Simulation summary

| compound | space group | system | method | remark | result |
|---|---|---|---|---|---|
| Si-Si scission by OH⁻(aq) (Si model cluster: SiH$_{2}$F-SiH$_{3}$) | - | 3 additional explicit water molecules, 1 M etchant, associative mechanism | ωB97M-V/SMD//B3LYP-D4 | this method missed its lab check | Gibbs free energy of the reactant complex relative to the separated reactants at 25 °C 36.1 kJ mol⁻¹; Gibbs free energy of the first intermediate (adduct) relative to the separated reactants at 25 °C -22.1 kJ mol⁻¹; relative Gibbs energy of TS2 (Si-Si cleavage, 25 °C, separated reactants = 0) -4.4 kJ mol⁻¹; Gibbs energy of the 2nd intermediate with respect to the infinitely separated reactants at 25 °C (bond ruptured, new group attached to the centre) -12.0 kJ mol⁻¹; relative Gibbs energy of the post-reaction complex (25 °C, separated reactants as zero) -123.4 kJ mol⁻¹ |
| V_N defect in the interface region of Si$_{3}$N$_{4}$ on Si(001) | - | 0.3 Å deep in the a-Si$_{3}$N$_{4}$ layer measured from interface 1, bonded to 3 Si | HISS | one site in one model; a nearby site is lower; a lower state of another sort isn't counted; the carrier is trapped on other atoms nearby; the defect moves or rebonds away from this site; not converged with the cell's size; the same calculation in HSE06 missed its lab check | ε(+1/0) − E$_{VBM}$, Si 0.10 eV |
| beta-Ga2O3 | C2/m | Si on Ga's site next to interstitial O, charge -1, on the Ga site with 4 O at 1.84 to 1.87 Å, atom: Ga with 5 O at 1.87 to 1.99 Å, 1.9 Å from the defect | r2SCAN ΔSCF | such values missed their lab check, which had only other elements | gallium 2p core-electron binding energy minus its value at the same site in the defect-free lattice -0.70 eV; Ga 2p binding energy minus its site-averaged value in the defect-free lattice -0.66 eV; initial-state Ga 2p binding-energy shift with respect to the corresponding site in the pristine crystal -0.73 eV; core-hole screening component of the gallium 2p XPS chemical shift vs. the same crystallographic site in the defect-free crystal 0.03 eV |
| single Ni adatom on the Ni(110) surface | - | - | RPBE | - | nearest-neighbour distance to Ni at the preferred adsorption site 2.35 Å; height above the topmost atom of the clean surface at the most stable adsorption site 1.16 Å; QTAIM (Bader) charge at the minimum-energy site -0.03 e; absolute value of the Hirshfeld-projected spin moment on the adatom, most stable site 0.86 Bohr magnetons |